First-principles data

Al₄P₃As in I4̄2m, [001] axis strained uniaxially by +1.2% by WC => calculated band gap 1.30 eV